Computed values

RbSnGeCl5 [No. 15] by r²SCAN+rVV10 => mean Bader charge (Rb) 0.88 e, mean Bader charge (Sn) 1.35 e, mean Bader charge (Ge) 1.17 e, mean Bader charge (Cl) -0.68 e
La2Ni3AgSb4 [P-4m2] by r2SCAN meta-GGA => mean Bader charge (La) 1.55 e, mean Bader charge (Ni) -0.38 e, mean Bader charge (Ag) -0.32 e, mean Bader charge (Sb) -0.41 e
La5Mg8Sn8 [C2/m] by r2SCAN meta-GGA => mean Bader charge (La) 1.42 e, mean Bader charge (Mg) 1.46 e, mean Bader charge (Sn) -2.34 e
BaCa2Mg2Sn2 [No. 166] by r2SCAN meta-GGA => mean Bader charge (Ba) 1.26 e, mean Bader charge (Ca) 1.21 e, mean Bader charge (Mg) 0.91 e, mean Bader charge (Sn) -2.75 e
Cu2BS3 [Cc] by r2SCAN meta-GGA => mean Bader charge (Cu) 0.60 e, mean Bader charge (B) 1.57 e, mean Bader charge (S) -0.92 e
NaBiWTeO8 [No. 82] by r2SCAN meta-GGA => mean Bader charge (Na) 0.91 e, mean Bader charge (Bi) 2.16 e, mean Bader charge (W) 3.00 e, mean Bader charge (Te) 3.22 e, mean Bader charge (O) -1.16 e
Hf4InSnB2 [No. 187] by r2SCAN meta-GGA => mean Bader charge (Hf) 1.58 e, mean Bader charge (In) -0.90 e, mean Bader charge (Sn) -0.95 e, mean Bader charge (B) -2.22 e
CaCrNpO6 [No. 163] by r²SCAN+U => mean Bader charge (Ca) 1.67 e, mean Bader charge (Cr) 1.88 e, mean Bader charge (Np) 2.91 e, mean Bader charge (O) -1.08 e
KCm(NH2)4 [No. 15] by r2SCAN meta-GGA => mean Bader charge (K) 0.84 e, mean Bader charge (Cm) 2.08 e, mean Bader charge (N) -1.36 e, mean Bader charge (H) 0.32 e
VRhGe [No. 129] by r2SCAN meta-GGA => mean Bader charge (V) 0.77 e, mean Bader charge (Rh) -0.55 e, mean Bader charge (Ge) -0.21 e
In2(O2)F6 [No. 69] by r²SCAN+rVV10 => mean Bader charge (In) 2.22 e, mean Bader charge (O) 0.00 e, mean Bader charge (F) -0.74 e
MgCo2F6 [R3] by r²SCAN+U => mean Bader charge (Mg) 1.80 e, mean Bader charge (Co) 1.55 e, mean Bader charge (F) -0.81 e
Pr2Zn5Sn [No. 63] by r2SCAN meta-GGA => mean Bader charge (Pr) 1.45 e, mean Bader charge (Zn) -0.36 e, mean Bader charge (Sn) -1.10 e
Ca4CuAu3 [No. 25] by r2SCAN meta-GGA => mean Bader charge (Ca) 1.38 e, mean Bader charge (Cu) -1.01 e, mean Bader charge (Au) -1.50 e
LaPd2Ge [No. 62] by r2SCAN meta-GGA => mean Bader charge (La) 1.55 e, mean Bader charge (Pd) -0.68 e, mean Bader charge (Ge) -0.19 e
K3Tl2RhO6 [C2/m] by r2SCAN meta-GGA => mean Bader charge (K) 0.82 e, mean Bader charge (Tl) 1.38 e, mean Bader charge (Rh) 1.41 e, mean Bader charge (O) -1.11 e
Mg3InGa7 [No. 63] by r2SCAN meta-GGA => mean Bader charge (Mg) 1.50 e, mean Bader charge (In) -0.59 e, mean Bader charge (Ga) -0.56 e
Sr2Rh4Sb3As [No. 115] by r2SCAN meta-GGA => mean Bader charge (Sr) 1.41 e, mean Bader charge (Rh) -0.68 e, mean Bader charge (Sb) 0.07 e, mean Bader charge (As) -0.32 e
InAlP2 [No. 115] by r2SCAN meta-GGA => mean Bader charge (In) 0.96 e, mean Bader charge (Al) 2.17 e, mean Bader charge (P) -1.57 e
C12H19N3O2 [No. 2] by r²SCAN+rVV10 => mean Bader charge (C) 0.43 e, mean Bader charge (H) 0.06 e, mean Bader charge (O) -1.24 e, mean Bader charge (N) -1.27 e
C2H5O5P [No. 19] by r²SCAN+rVV10 => mean Bader charge (C) 0.50 e, mean Bader charge (H) 0.46 e, mean Bader charge (P) 3.67 e, mean Bader charge (O) -1.39 e
CsSrNpBr6 [No. 163] by r²SCAN+U => mean Bader charge (Cs) 0.89 e, mean Bader charge (Sr) 1.60 e, mean Bader charge (Np) 2.01 e, mean Bader charge (Br) -0.75 e
C17H13CoN2Se2 [P-1] by r²SCAN+rVV10 => mean Bader charge (N) -1.27 e, mean Bader charge (H) 0.08 e, mean Bader charge (Co) 0.65 e, mean Bader charge (C) 0.05 e, mean Bader charge (Se) -0.03 e
BaAgP [P-6m2] by r²SCAN+rVV10 => mean Bader charge (Ba) 1.33 e, mean Bader charge (Ag) -0.17 e, mean Bader charge (P) -1.16 e
PtCu4Zn5 [P4/mmm] by r2SCAN meta-GGA => mean Bader charge (Pt) -0.73 e, mean Bader charge (Cu) -0.16 e, mean Bader charge (Zn) 0.28 e
La3AuGe3 [No. 44] by r2SCAN meta-GGA => mean Bader charge (La) 1.41 e, mean Bader charge (Au) -1.20 e, mean Bader charge (Ge) -1.01 e
TlY2CuSe4 [Cmcm] by r²SCAN+rVV10 => mean Bader charge (Tl) 0.61 e, mean Bader charge (Y) 1.95 e, mean Bader charge (Cu) 0.33 e, mean Bader charge (Se) -1.21 e
Na2PbNpBr8 [No. 10] by r²SCAN+U => mean Bader charge (Na) 0.88 e, mean Bader charge (Pb) 1.24 e, mean Bader charge (Np) 2.19 e, mean Bader charge (Br) -0.65 e
HoPdGe [No. 59] by r2SCAN meta-GGA => mean Bader charge (Ho) 1.64 e, mean Bader charge (Pd) -1.01 e, mean Bader charge (Ge) -0.63 e
C10H8CdClN3S [P-1] by r²SCAN+rVV10 => mean Bader charge (Cd) 1.23 e, mean Bader charge (C) 0.19 e, mean Bader charge (N) -1.30 e, mean Bader charge (H) 0.17 e, mean Bader charge (S) 0.15 e, mean Bader charge (Cl) -0.69 e
AgBSe2 [No. 15] by r²SCAN+rVV10 => mean Bader charge (Ag) 0.34 e, mean Bader charge (B) 0.83 e, mean Bader charge (Se) -0.59 e
Rh4Zn2GaSi [P4/mmm] by r2SCAN meta-GGA => mean Bader charge (Rh) -0.62 e, mean Bader charge (Zn) 0.55 e, mean Bader charge (Ga) 0.64 e, mean Bader charge (Si) 0.75 e